{"compound": "K2HfH4F2", "space_group": "#38", "method": "DFT (r2SCAN)", "elastic Debye temperature θD [K]": 379.1}